Calculated properties

compound, space group, case, theory, remark, result
m-HfO₂, -, "Al_Hf–V_O, O site with 3 Hf ligands, mean bond length 2.08 Å, net spin moment 0 μB when the charge is +1 and 1 μB when it is 0", hybrid DFT (HSE06), the host also self-traps holes; such energies were too low in their lab check, vertical emission energy for recombination of a valence band hole with the defect in charge state 0 3.10 eV; vertical hole photoionization energy of the defect in charge state +1 5.43 eV
AlI3 adsorbed on Al/Ni-terminated NiAl(110) precovered with 1.2 iPr-amd per nm², -, "1.64 nm² cell, iPr-amd: N,N'-diisopropylacetamidinate", r2SCAN+rVV10//rev-vdW-DF2, the same calculation in rev-vdW-DF2 missed its lab check on clean surfaces; a bond is so stretched that an adsorbate may be little more than its pieces; an adsorbed state may be short-lived; it may split as it lands, "surface binding energy of the adsorbate, Eb (negative if bound) -2.28 eV"
*Mo(CH₂CHCHCH₂)₃ → *Mo(CH₂CHCHCH₂)₂(CH₂CHCCH₂) + *H on Mo(110) predosed with hydrogen to 11.4 atoms nm⁻², -, supercell area of 1.75 nm², rev-vdW-DF2, this method missed its lab check on clean surfaces' barriers; the clean surface was searched harder than the layer, "transition-state energy relative to that on the clean surface, both referenced to the gas phase 3.10 eV"
amorphous 1:2:1 indium-gallium-zinc oxide, -, nearest metal to an H on metal at an O vacancy holding one H (charge -1; with two electrons trapped on metals), LAK ΔSCF on r2SCAN geometries, not checked against measurements; a learned potential made the glass; some sites may ionize in a larger cell; some sites aren't minima in HSE06; some sites include a lasting rearrangement of the glass; most sites are probably less stable than at charge +1, site-to-site variation (1σ) in the Ga 2p core-level shift across the 15 sites where the atom in question is Ga 0.27 eV
Hf segregated at the Σ3 (112)[11̄0] symmetric tilt grain boundary in fcc Rh, -, area per solute atom of 0.71 nm², DFT (PBEsol), only its sign in r2SCAN was checked against measurements, "Rice-Wang change in cleavage work per impurity atom (negative when embrittling), impurity at its minimum-energy site on either cleaved surface -0.13 eV"
reaction Co(acac)3(g) + 1/3 Si3H8(g) → CoSi(s) + 9/2 C2H4(g) + 6 CO(g) + 17/6 H2(g), -, acac: acetylacetonate, optB88-vdW//rev-vdW-DF2, "this method missed its lab check, putting depositions too far uphill", "electronic energy change of the reaction, ΔE 9.68 eV; Gibbs reaction energy at 200 °C, all gases at 1 bar each -0.18 eV; Gibbs reaction energy at 300 °C, all gases at 1 bar each -1.99 eV; Gibbs reaction energy at 400 °C, all gases at 1 bar each -3.78 eV"
OH-terminated α-cristobalite SiO₂(101) with 4.9 single Si-OH groups per nm², -, "band of the skeletal bend at C bonded to three C and Hf (3 modes per cell) at the reacting site after the step O-H* + Hf(MeCp)2Me(OMe) → O-Hf(MeCp)2(OMe)* + CH4, 1.6 nm² surface cell", r2SCAN+rVV10, not checked against measurements; the product may have lower forms, out-of-plane IR intensity per cell 1.3 km/mol
gaseous Mg(OH)(acac), -, name: (acetylacetonato)(hydroxo)magnesium, G0W0@ωB97X-D3(BJ)//ωB97X-D3(BJ), -, "ionization energy of occupied level 1, counted from the highest, degenerate levels grouped 9.1 eV"
isolated P adatom on Ti(0001), -, -, transition-state theory on RPBE with PBEsol's prefactor, "the same calculation in r2SCAN+rVV10 missed its lab check on barriers; only a scale, as the barrier is under 3 kT", hopping rate per path in the easiest direction at 250 °C 6.1e+11 s⁻¹; hopping rate per path in the easiest direction at 400 °C 1.1e+12 s⁻¹
H interstitial in amorphous In-Ga-O (In:Ga = 1:2), -, "structure 2, 180 atoms per cell", HSE06 (relaxed in HSE06) + transition-state theory with r2SCAN prefactors, "a learned potential made the glass; the activation energy is too high, to judge by measurements", "log10 of the defect diffusion coefficient in cm²/s at 100 °C, with the Fermi level at the CBM and trapping at charge -1 -16.8; log10 of the defect diffusion coefficient in cm²/s at 200 °C, with the Fermi level at the CBM and trapping at charge -1 -13.7; log10 of the defect diffusion coefficient in cm²/s at 300 °C, with the Fermi level at the CBM and trapping at charge -1 -11.6; log10 of the defect diffusion coefficient in cm²/s at 400 °C, with the Fermi level at the CBM and trapping at charge -1 -10.2"
short-circuited Pt(111)/wurtzite Al₀.₆₇Sc₀.₃₃N(0001)/Pt(111) capacitor, -, "8 cation planes thick, ordered alloy with zigzag chains of the rarer cation, fcc Pt strained to fit the film, abrupt single-domain model, with Ta in place of the metal of the electrode's first plane at its top interface, at the bottom electrode", PBEsol with a finer k-mesh on r2SCAN+rVV10 geometries, the same calculation in r2SCAN+rVV10 missed its lab check; an electrode reconstructed; includes any change in the interface's bonding, switching-induced shift of the electron injection barrier (P away from minus toward the electrode) -0.39 eV
cubic Al₃Sc, Pm3̄m, "L1_2 structure, at 2 GPa hydrostatic tension, uniaxial tension along [100], other stresses relaxed, stress and strain measured from the hydrostatically stretched state", DFT (r2SCAN), past the first instability in r2SCAN, true stress at 27.5% tensile strain 17.4 GPa; true stress at 30% tensile strain 17.4 GPa; true stress at 32.5% tensile strain 17.1 GPa; true stress at 35% tensile strain 16.7 GPa
amorphous 1:3:6 indium-gallium-zinc oxide, -, "Zn atom (bonded to 4 O at 1.94 to 2.03 Å), quenched sample no. 5, free of defects", LAK on r2SCAN geometries, such values missed their lab check; a learned potential made the glass, ⁶⁷Zn quadrupole coupling constant (C_Q) -21.6 MHz
amorphous indium zinc oxide with an atomic In:Zn ratio of 5:1, -, "In atom (bonded to 6 O; 3.91 Å from the defect) at an O vacancy with one H 3.4 Å away (charge -1; as H on metal; the missing O was bonded to 3 In and 1 Zn; the metals nearest to the vacant site are In at 1.7 Å, In at 2.0 Å, In at 2.4 Å, In at 2.5 Å and Zn at 3.7 Å)", HSE06 on r2SCAN geometries, "such values missed their lab check, which had only other elements; a learned potential made the glass; the structure isn't a minimum in HSE06; it may ionize in a larger cell; metals trap two of the electrons, and in HSE06 such forms are almost never as stable as charge +1", ¹¹⁵In quadrupole coupling C_Q (eQV_zz/h) 349 MHz
water-induced Si–Ge bond scission in aqueous Si(GeH₃)(OH)₂-GeH₃ (a molecular model of SiGe), -, "1 further explicit water, in pure water, direct path with no adduct", r2SCAN-D4/SMD//B3LYP-D4, this method missed its lab check; ωB97M-V's barriers for Ge and SiGe are far above those from measured etch rates, maximum Gibbs energy rise from the reactants or any minimum to a later transition state at 25 °C 79.6 kJ/mol; per-bond log10 TST rate (rate in s⁻¹) in water alone at T = 25 °C -1.1
first transition state in the aqueous cleavage of the Si-O bond of Si(CH3)F2-OSiH3 (a cluster model of a low-k organosilicate) by HF with H3O⁺, -, "3 further explicit waters, etchant at 1 mol/L, its parts already together, associative path; at this point: Si-F forms and H transfer", B3LYP-D4/C-PCM, -, silicon–oxygen separation along the bond to the leaving group 1.653 Å; magnitude of the imaginary frequency ν‡ 232 cm-1; incipient Si–F bond length 2.185 Å; angle between the forming bond and the leaving-group bond 82 °
oxygen-vacancy–hydrogen complex near the interface of an amorphous HfO₂ film on amorphous Al₂O₃, -, "z = 0.9 Å into amorphous HfO₂, with z = 0 at interface 1", TASK, one site in one model; shallow levels aren't counted; the passivant doesn't stay bonded at the defect; includes a wider rearrangement of the stack; its depth differs with its charge, stable charge state at the VBM of amorphous HfO₂ 3 e; stable charge q with the Fermi energy at the amorphous HfO₂ conduction-band edge -1 e
interstitial O₂ in a-InGaZnO with In:Ga:Zn = 1:1:2, -, "Fermi energy at the conduction band edge, relative to gaseous O₂", DD-PBE0, "a learned potential made the glass; not checked against measurements, and a related check on crystals missed; without dispersion", site-to-site standard deviation of the formation energy E_f in the -1 charge state (sites beside voids) 0.48 eV; site-to-site standard deviation of the formation energy E_f in the -2 charge state (sites beside voids) 0.60 eV
oxygen vacancy near the HfO₂/Ge(001) interface, -, "2.4 Å into the amorphous HfO2 from interface 1, the upper (001) face of Ge against HfO2, total charge +1, reaction: H in the O vacancy → the vacancy + H on a nearby anion", HSE06 + transition-state theory with a kT/h prefactor, "one path at one site in one model; more than one step, with one saddle converged; not checked against measurements", "order of magnitude, log10(k/s⁻¹), of the forward rate with zero-point vibrational energy correction at 125 °C -15.4; order of magnitude, log10(k/s⁻¹), of the forward rate with zero-point vibrational energy correction at 400 °C -3.6"
shorted capacitor of wurtzite Al0.67Sc0.33N (0001) on Mo(110) and under Ti-ended TiN(111), -, "8 cation planes thick, ordered alloy with zigzag chains of the rarer cation, bcc Mo and rock-salt TiN strained to fit the film, abrupt single-domain model, polarized toward the top interface, at the interface that the polarization points toward", r2SCAN+rVV10, not checked against measurements; the top electrode is strained by up to 5.6%, areal density of contacts between scandium in the film and titanium in the electrode 25.3 per nm²; shortest distance from a film scandium atom to an electrode titanium atom 2.78 Å; average Sc(film)–Ti(electrode) contact distance 3.68 Å; areal density of contacts between aluminum in the film and titanium in the electrode 21.7 per nm²; shortest distance from a film aluminum atom to an electrode titanium atom 3.00 Å; average Al(film)–Ti(electrode) contact distance 3.02 Å
CH₃C(CH)O adsorbate on the Al/Ru-terminated RuAl(110) facet, -, -, rev-vdW-DF2, this method missed its lab check, "reaction energy to form it from the gases CH₄, H₂O and H₂ 1.96 eV"
V_W in the near-interface region of amorphous HfO₂ on a WSe₂ monolayer, -, "3.2 Å inside the 1L-WSe₂ from interface 1, site with 6 bonds to Se", r2SCAN+rVV10, one site in one model; the defect moves or rebonds away from this site; not converged with the cell's size; the same calculation in HSE06 missed its lab check, U_eff = E(q+1) + E(q−1) − 2E(q) at q = +3 0.43 eV
3C-SiC, -, "Au_Si defect, 3C polytype, charge -1, spin 1, about C3v symmetry, nucleus: Si with 4 C at 1.82 to 1.90 Å, 3.06 Å from the atom with the most spin, mean of 3 alike", PBEsol on HSE06 geometries, the ground state is unsure; the isotropic part lacks core polarization, Si-29 contact hyperfine constant -4.29 MHz; ²⁹Si dipolar hyperfine coupling T (A∥ = a_iso + 2T) -0.44 MHz
[VO(C₆H₅O₇)(OH)(H₂O)]- (solvent: water), -, "distorted octahedral, singlet, ligand bound by 1 alcohol O and 2 carboxyl O, protonated at carboxyl O; ligand, in any protonation state: citrate", ωB97M-V/SMD//B3LYP-D4 with no outer waters, -, Wiberg bond index between V and the ligand alcohol O 0.91; lowest vanadium–carboxyl oxygen Wiberg bond order 0.17; greatest Wiberg BO of any V–O(carboxy) bond 0.45; WBI for the terminal V–oxo bond 2.06; Wiberg bond order of the V–hydroxide bond 0.91; Wiberg bond index between vanadium and the aqua ligand 0.30
gas-phase EI fragmentation Sc(OAc)₃ + e⁻ → [OAc]⁺ (rearrangement ion) + Sc(OAc)₂ + 2e⁻, -, -, B2GP-PLYP-D3(BJ)//ωB97X-D3(BJ), not checked against measurements, thermochemical threshold at 0 K 13.51 eV
amorphous In-Ga oxide (In:Ga = 1:5), -, "O atom (bonded to 1 In and 2 Ga; 2.80 Å from the defect) at interstitial H (charge -1; as H on metal; nearest metals Ga at 1.6 Å, Ga at 2.9 Å, In at 3.4 Å, In at 3.4 Å and Ga at 3.5 Å)", LAK on r2SCAN geometries, such values missed their lab check; a learned potential made the glass; usually not the lowest form at this charge, ¹⁷O QCC (C_Q) 5.09 MHz
Si₃H₈* → SiH₃SiHSiH₃* + H* on Si-terminated TaSi₂(101̄2) with 11.8 Si/nm² preadsorbed, -, supercell area of 1.53 nm², rev-vdW-DF2, not checked against measurements, energy of reaction with all species adsorbed separately -1.18 eV
"(100)-oriented germanium (2×1 surface, 1 OH + 1 H on each dimer, all OH on one side of the dimer row)", -, "etch step (*Ge)2(*GeH)Ge(OH) + HCl(g) → (*Ge)(*GeH)GeCl(OH) + *GeH (HCl breaking the Ge-Ge back bond), the Ge atom with initial neighbours O 1.80 Å, Ge 2.44 Å, Ge 2.45 Å, Ge 2.52 Å, cleaving its 2.45 Å bond, 1.28 nm² slab cell", RPBE//r2SCAN+rVV10, r2SCAN+rVV10 missed its lab check on barriers; a higher saddle may lie on the way; a lower path may exist; the saddle covers only a later part of the step; the saddle covers only part of the step, reverse activation energy 1.61 eV
α-Al2O3, R-3c, "Mg on Al's site next to N on O's site, charge 0, spin 1, about C1 symmetry, nucleus: Al with 5 O at 1.80 to 1.94 Å and 1 N at 2.25 Å, 2.25 Å from the atom with the most spin", hybrid DFT (HSE06), -, aluminum-27 nuclear quadrupole coupling eQV_zz/h 4.28 MHz; ηQ 0.66; site spin magnetisation (Voronoi-cell integration) 0.015 electrons; site-projected net spin of s character (PAW sphere) -0.002 electrons; p contribution to the site's PAW-sphere spin magnetisation 0.002 electrons; atomic d spin population ρd (PAW sphere) 0.005 electrons
the gas-phase protolysis Co(EtCp)2 + HI → Co(EtCp)I + EtCpH, -, EtCpH: 1-ethylcyclopentadiene, transition-state theory with Eckart tunneling on r2SCAN-D4//ωB97X-D3(BJ), "the same calculation in ωB97M-V missed its lab check on rates; needs a change of spin, so may be far slower", "log10 k at 100 °C (quartet path, high-pressure limit, k in cm³ molecule⁻¹ s⁻¹) -25.4; log10 k at 200 °C (quartet path, high-pressure limit, k in cm³ molecule⁻¹ s⁻¹) -22.8; log10 k at 300 °C (quartet path, high-pressure limit, k in cm³ molecule⁻¹ s⁻¹) -21.1; log10 k at 400 °C (quartet path, high-pressure limit, k in cm³ molecule⁻¹ s⁻¹) -19.9"
N diffusion along the coincidence-site-lattice interface between Ru(0001) and Ti-terminated TiN(111), -, "near-coincidence 16:13 cell, rotated through 13.9°, TiN layer under 0.3% and 0.3% in-plane strain", DFT (PBEsol), the same calculation in r2SCAN missed its lab check; an idealized interface, energy barrier for interstitial nitrogen migration parallel to [21̄1̄0] 2.53 eV; energy barrier for interstitial nitrogen migration parallel to [011̄0] 2.53 eV
CH₃N(CH₂)CH₃* → CH₃N(CH)CH₃* + H* step on Al-terminated D0₂₃-ZrAl₃(110), -, -, harmonic transition-state theory on r2SCAN+rVV10//rev-vdW-DF2, the same calculation in rev-vdW-DF2 missed its lab check on barriers, "log10 kf(200 °C) in s⁻¹ -0.9; log10 kf(300 °C) in s⁻¹ 1.5; log10 kf(400 °C) in s⁻¹ 3.2; 300 °C reverse rate constant per site at unit coverages, log10(k/s⁻¹) 7.7"